Simulation summary

[harmonic transition-state theory on optB88-vdW//rev-vdW-DF2] reaction Pt(MeCp)(CH2)(CH3)2* → Pt(MeCp)(CH3)2* + CH2* on Si-terminated PtSi(011) (axes b < a < c) (remark: the same calculation in rev-vdW-DF2 missed its lab check on barriers): log10 of the forward rate constant in s⁻¹ at 200 °C = 7.0, log10 of the forward rate constant in s⁻¹ at 300 °C = 8.1, log10 of the forward rate constant in s⁻¹ at 400 °C = 8.8, log10 of the site-normalized backward rate constant in s⁻¹ at unit coverages, 300 °C = 6.3
[optB88-vdW on rev-vdW-DF2 geometries] bare Pt(111), ordered monolayer of the phosphonic acid C11H23O3P (R-PO(OH)2 → RPO3H* + ½ H2, R = undec-10-enyl) (remark: not checked against measurements; a small difference, which magnifies errors; at one density or more, includes a rearrangement of the surface): differential reaction energy per molecule from 4.28 to 5.00 molecules/nm² (negative = favorable) = -2.4 eV
[hybrid DFT (HSE06)] rock-salt PbSe (space group Fm-3m), Er on Pb's site, with the pure elements as reservoirs (remark: the guest's 4f shell is frozen; not checked against measurements): formation energy with the Fermi level at midgap = -3.75 eV, thermodynamically stable charge state at EF = E_VBM + Eg/2 = 1 e, E_form at the VBM (q = +1) = -4.11 eV
[ωB97M-V//ωB97X-D3(BJ)] gas-phase dissociative ionization e⁻ + Ti(NCO)(NMe2)3 → Ti(NCO)(NMe2)2⁺ + NMe2 + 2 e⁻ (remark: not checked against measurements): 0 K thermochemical limit for the reaction = 9.80 eV
[transition-state theory on ωB97M-V//r2SCAN+rVV10] hydroxylated (001) surface of anatase TiO2, bearing 4.7 terminal OH groups per square nanometre, reaction O-H* + TiCp2Me2 → O-Ti(C5H5)2Me* + CH4 (first ligand exchange), 1.28 nm² cell (remark: r2SCAN+rVV10 missed its lab check on barriers): log10[k(100 °C)/s⁻¹], starting from the adsorbed state = 6.9, log10[k(200 °C)/s⁻¹], starting from the adsorbed state = 8.0, log10[k(300 °C)/s⁻¹], starting from the adsorbed state = 8.8, log10[k(400 °C)/s⁻¹], starting from the adsorbed state = 9.3
[ωB97M-V/C-PCM//B3LYP-D4] anionic OH⁻ etching of the In-O bond of the In(OH)2(H2O)-OSn(OH)3 cluster (model of an In, Ga, Zn or Sn oxide, e.g. IGZO or ITO) in water, 3 further explicit waters, etchant at 1 mol/L, hydrolysis (remark: this method missed its lab check; the metal has fewer neighbors than in many solids, so may react far more easily than its film; the metal may hold too few waters; ωB97M-V's barriers on metals are below measured ones; forms with a further bridge, which can be much lower, were left out): Gibbs free energy of activation ΔG‡ at 25 °C for the greatest climb from the reactants or any previously reached minimum = 35.6 kJ/mol, log10(k_Eyring/s⁻¹) per bond at 25 °C with 1 mol/L etchant = 6.6
[DFT (r2SCAN)] monoclinic HfO2, H_i–La_Hf, charge +1, C1 symmetry, local vibrational mode: the 2nd highest of 2, a bend or wag of H across its bond to O: harmonic vibrational frequency = 874 1/cm, ω_harm (¹⁶O→¹⁸O, one O at 0.98 Å from defect H) = 870 1/cm
[DFT (r2SCAN)] InN(10-10) slab (space group P63mc), wurtzite structure, 18.4 Å slab, relaxed in the 1×1 cell, cut between atomic planes 2.05 Å apart, with In and N outermost on both sides, for the outermost N atom: out-of-plane displacement Δz from the bulk site (positive outward) = -0.01 angstrom, displacement parallel to the surface from the ideal bulk site = 0.03 angstrom, QTAIM atomic charge = -1.43 e, shortest nitrogen-indium distance = 2.041 angstrom
[optB88-vdW//rev-vdW-DF2] reaction Ir(acac)* → Ir(CH3C(O)CHC(CH2)O)* + H* on Ir(100), acac: acetylacetonate (remark: the same calculation in rev-vdW-DF2 missed its lab check): activation energy from the adsorbed reactant = 0.68 eV
[optB88-vdW//rev-vdW-DF2] CH3 on Br-precovered Mo(321) (6.3 Br/nm²), 1.11 nm² cell (remark: the same calculation in rev-vdW-DF2 missed its lab check on clean surfaces): binding energy to the surface (negative if bound) = -2.10 eV, coverage-induced change in adsorption energy from the clean surface (positive if weaker) = 0.66 eV
[ωB97X-D3(BJ)] abstraction VOCl3(g) + CH3(g) → VOCl2(g) + CH3Cl(g): q_Hirshfeld(V) in product 1 = 0.57 e, new C–Cl bond length in the second product = 1.77 angstrom, C–Cl Mayer bond order in the second product (new bond) = 0.97, Hirshfeld charge on C in the second product = -0.08 e
[RPBE] Al on the Si site at the tetragonal WSi2(110)/Si-terminated 3C-SiC(111) coincidence interface, one solute atom per 0.71 nm², matched at 4:9 surface cells, rotated by 0.2°, SiC strained by -1.7% and -2.5% (remark: not checked against measurements; an idealized interface, with no sites tried inside the SiC): min E_seg vs. substitutional solute in bulk WSi2 (E_seg < 0: segregation favored) = 0.12 eV
[rev-vdW-DF2] inward diffusion of N at the Al-terminated (110) surface of the γ phase of TiAl, indices of the four-atom cell, the most weakly bound atom of an adsorbed layer of 4.4 N atoms/nm² (3 per cell), with the others left on the surface, from its most stable site on the surface to that up to 2.15 Å deep (remark: not checked against measurements; the shallow and deep sites lie at nearly one depth): Ea (overall, without ZPE) = 0.66 eV, change in the energy barrier on including zero-point energy = -0.04 eV, frequency prefactor evaluated at 300 °C = 9.6e+12 s⁻¹
[hybrid DFT (HSE06)] rutile SnO2 (space group P42/mnm), Ta on Sn's site next to Zn on Sn's site, charge 0, spin 1/2, about Cs symmetry, nucleus: Sn with 6 O at 2.00 to 2.17 Å, 2.17 Å from the atom with the most spin (remark: the isotropic part lacks core polarization): isotropic ¹¹⁹Sn hyperfine coupling constant A_iso = 116 MHz, ¹¹⁹Sn dipolar hyperfine coupling T (A∥ = a_iso + 2T) = 6.25 MHz
[DFT-PBEsol] Cu (space group Fm-3m), solute Sb on the (111) surface, unreconstructed, with the B step (close-packed, with a triangular microfacet), on the vicinal (332) surface with terraces 11.7 Å wide, one Sb per 7.6 Å of step, with Sb attached to the step as an adatom (remark: converged only to about 0.04 eV): change in work function (Φ − Φ_clean) = 0.04 eV
[DFT (r2SCAN)] interstitial-type O defect near the boundary of non-crystalline HfO2 on non-crystalline InGa3Zn2O8, 5.9 Å into the amorphous InGa3Zn2O8 from interface 1, bonded to 1 Ga + 1 O + 1 Zn at charge 0, bonded to 3 Ga at charge -2, Fermi level at the VBM of amorphous InGa3Zn2O8, against O2 molecules (remark: one site in one model; the defect moves or rebonds away from this site; its depth differs with its charge; not checked against measurements): ΔEf, charge state -1 = 2.28 eV
[r2SCAN+rVV10 with HSE06 band edges] Al4AsSb3 (space group P-43m), Mn_i, an ordered alloy (remark: a lower state may be missing; a further charge may be stable): most positive stable charge state = 2 e, lowest charge state that is stable = 0.00 e
[DFT (r2SCAN)] wurtzite GaN (space group P63mc), Be_Ga–Al_Ga, charge -1: Bader partial charge q on one gallium atom lying 3.5 Å from the defect center = 1.60 e, Bader partial charge q on one gallium atom lying 3.9 Å from the defect center = 1.60 e, Bader partial charge q on one gallium atom lying 4.5 Å from the defect center = 1.60 e, Bader partial charge q on one nitrogen atom lying 4.6 Å from the defect center = -1.61 e
[RPBE on r2SCAN geometries] Zr (space group P63/mmc), Cr_i (remark: not checked against measurements): solution energy of Cr relative to bulk Cr = 2.13 eV
[harmonic transition-state theory on r2SCAN+rVV10//rev-vdW-DF2] CH3N(CH2)CH3(ads) → CH3N(CH2)CH2(ads) + H(ads) on Al-terminated NiAl(100) (remark: the same calculation in rev-vdW-DF2 missed its lab check on barriers): log10 of the forward rate constant in s⁻¹ at 200 °C = 2.3, log10 of the forward rate constant in s⁻¹ at 300 °C = 4.1, log10 of the forward rate constant in s⁻¹ at 400 °C = 5.4, log10 of the site-normalized backward rate constant in s⁻¹ at unit coverages, 300 °C = -2.8
[DFT (r2SCAN)] TaN (space group P-6m2), cleavage through a sheet of Pt on Ta sites in the (10-10) plane, WC-type structure, 2.95 Pt per nm² or 1 per 4 primitive cells of the plane, neutral cell, cut between atomic planes 1.70 Å apart, with N outermost on one side and Ta on the other, with Pt in the crystal before cleaving (remark: r2SCAN probably overstates the clean faces' magnetism): net Bader charge of platinum = -0.20 e, shortest platinum-nitrogen distance = 2.245 angstrom, out-of-plane expansion at the sheet = 0.05 angstrom
[RPBE//rev-vdW-DF2] reaction iPr-amd* → CH3CH(CH3)NCCH3* + CH3CH(CH3)N* on Co/Si-terminated CoSi2(110), iPr-amd: N,N'-diisopropylacetamidinate: activation energy from the adsorbed reactant = 0.91 eV
[hybrid DFT (HSE06)] an O vacancy near the interface of HfO2/SiO2 on Si0.75Ge0.25(001) strained to Si, 1.3 Å into the amorphous SiO2 from interface 1, the upper (001) face of Si0.75Ge0.25 against SiO2 (remark: one site in one model; a metastable level; this method missed its lab check): thermodynamic charge-state transition energy (+2/+1) from the valence band top of Si0.75Ge0.25 = 0.16 eV
[rev-vdW-DF2] surface reaction CH2CH(CH)O_ads → CHCH(CH)O_ads + H_ads on single-crystal Rh(100): d(C–H) at the transition state for the bond being cleaved = 1.60 angstrom, imaginary frequency of the transition state (magnitude, rigid slab) = 781 1/cm, net Bader charge of the adsorbate at the transition state = -0.74 e, ZPE correction to the forward barrier = -0.15 eV